Computed values

With PBE, we obtain for Cd3 Hg1 Mg2 Te6 (Cm) an a-axis lattice constant of 20.24 angstrom, a cell parameter along the b axis of 4.673 angstrom, a c lattice constant of 9.320 angstrom, a D_calc of 5.234 g cm⁻³, an average distance from each atom to its closest neighbor of 2.840 angstrom and a lattice parameter β (conventional cell) of 103.3 deg.
Calculations on BiSb3Se3Te3 (R3m) (-0.75% biaxial strain in the (001) plane) with r2SCAN+D3(BJ) yield an out-of-plane strain ε⊥ for the (001) orientation of 0.810 %.
With r2SCAN, we obtain for HfTi2TaO8 (Pm) (on the lattice of HfTi2VO8) an average distance from each atom to its closest neighbor of 1.943 angstrom and an average distance from the Ta site to its 6 nearest neighbors of 1.982 angstrom.
With r2SCAN, we obtain for sulvanite-type Cu3TaSe4 (P-43m) an electron effective mass m* of 1.06 mₑ.
With RPBE, we obtain for Mg1 O7 Zn6 (Cm) ((001) plane strained biaxially by +1.5%, remaining dimensions unchanged) an electron effective mass m* of 0.19 mₑ.
Calculations on Ca1 F4 Pb1 (P4/mmm) with PBE yield an elastic tensor component C13 of 47.75 GPa, an elastic tensor component C33 of 134.0 GPa, an elastic tensor component C44 of 22.56 GPa, a Poisson's ratio (Voigt–Reuss–Hill average) of 0.325, a polycrystalline longitudinal sound velocity of 4.422 km s⁻¹ and a polycrystalline shear wave velocity of 2.251 km s⁻¹.
Calculations on Br1 Cl1 Cs2 (P4/mmm) with PBEsol yield a formation energy from the elements of -1.94 eV/atom.
With revTPSS, we obtain for TiPt3Si3Ge (Pm) a density of states N(E) averaged over approximately EF ± 0.2 eV of 0.542 states/eV per atom.
With LDA, we obtain for wurtzite SiC a relative energy vs. the R3m polymorph of 5.19 meV atom⁻¹.
Calculations on Ge1 Hf1 O8 Si1 Zr1 (I-4m2) (+3.6% (001) biaxial strain) with PET-MAD-S 1.6 (machine-learned potential) yield a mean atomic volume of 11.9 Å³/atom.
Calculations on As2 Co1 Ir1 O6 (P4mm) with rev-vdW-DF2 yield a net magnetic moment μ of 0.18 μ_B/atom.
With r2SCAN, we obtain for Al1 Bi1 Ga1 In1 Sb4 (Aem2) (-2% (100) biaxial strain) an a-axis lattice constant of 9.302 angstrom, a cell parameter along the b axis of 8.897 angstrom, a c lattice constant of 12.99 angstrom, a D_calc of 5.605 g cm⁻³, an average distance from each atom to its closest neighbor of 2.736 angstrom and a d_min(Ga–first shell) of 2.668 angstrom.
Calculations on S2 Se1 Sn4 Te1 (Pm) with rev-vdW-DF2 yield a calculated Eg (direct) of 0.725 eV.
Calculations on BeZnSeTe (Pmm2) (+2.4% biaxial strain in the (100) plane) with PBE+D3(BJ) (remark: doubtful) yield a total (electronic + ionic) dielectric constant of 15.3.
Calculations on CaLa2SnO6 (R-3) with PBE yield a mean atomic volume of 15.0 Å³/atom.
With r2SCAN, we obtain for Ni3 Pt1 Si4 (Pm) (+3% [010] uniaxial strain) a density of states N(E) averaged over approximately EF ± 0.2 eV of 0.263 states/eV per atom.